[r²SCAN] amorphous InGaZnO4 generated with a cooling rate of 270 K/ps, O atom (neighbours Zn at 1.98 Å (which has 4 O), Zn at 2.18 Å (4 O), In at 2.21 Å (6 O), In at 2.25 Å (6 O); 1.75 Å from the defect) at an O vacancy holding one H (charge +1; as H on metal; the missing O was bonded to 1 In, 1 Ga and 2 Zn; nearest metals Ga at 1.9 Å, Zn at 2.0 Å, In at 2.1 Å, Zn at 2.6 Å and Ga at 3.5 Å) (remark: not checked against measurements; a learned potential made the glass; without the cell's charged background, about 0.2 eV higher per unit of positive charge; with the core hole its sign may differ): O 1s binding energy shift in the initial-state approximation, relative to the O mean in the pristine film = 0.11 eV, O 1s binding energy shift without final-state effects, relative to the same atom in the absence of the defect = 0.64 eV
[r²SCAN] amorphous oxide with a metal composition of In:Ga:Zn = 2:1:1, O atom (bonded to 3 In; 3.28 Å from the defect) at an O vacancy (charge 0; the missing O was bonded to 3 In; nearest metals In at 1.7 Å, In at 1.9 Å, In at 2.3 Å, In at 3.1 Å and Ga at 3.3 Å) (remark: not checked against measurements; a learned potential made the glass; with the core hole its sign may differ): O 1s binding energy shift in the initial-state approximation, relative to the O mean in the pristine film = -0.88 eV, O 1s binding energy shift without final-state effects, relative to the same atom in the absence of the defect = 0.02 eV
[r²SCAN] amorphous ternary oxide containing indium and gallium in a mole ratio of 1 to 1, O atom (bonded to 1 In and 2 Ga; 3.48 Å from the defect) at interstitial H (charge +1; as a hydroxyl; nearest metals In at 2.6 Å, In at 2.7 Å, Ga at 2.8 Å, In at 2.8 Å and Ga at 2.9 Å) (remark: not checked against measurements; a learned potential made the glass; without the cell's charged background, about 0.2 eV higher per unit of positive charge; with the core hole its sign may differ): O 1s binding energy shift in the initial-state approximation, relative to the O mean in the pristine film = 0.64 eV, O 1s binding energy shift without final-state effects, relative to the same atom in the absence of the defect = 0.12 eV
[r²SCAN] amorphous oxide with a metal composition of In:Ga:Zn = 2:1:3, O atom (bonded to 2 Ga and 1 Zn; 3.49 Å from the defect) at interstitial H (charge +1; as a hydroxyl; nearest metals Zn at 2.3 Å, Zn at 2.4 Å, Ga at 2.5 Å, In at 2.9 Å and In at 2.9 Å) (remark: not checked against measurements; a learned potential made the glass; without the cell's charged background, about 0.2 eV higher per unit of positive charge; with the core hole its sign may differ): O 1s binding energy shift in the initial-state approximation, relative to the O mean in the pristine film = 0.15 eV, O 1s binding energy shift without final-state effects, relative to the same atom in the absence of the defect = 0.09 eV